barium strontium magnesium oxide BaSrMg₂O₈ (space group C2), superlattice with a 1 + 1 repeat by HSE06 hybrid DFT => average distance d_avg from Sr to the 8 nearest atoms 2.535 Å, average distance d_avg from Ba to the 8 nearest atoms 2.653 Å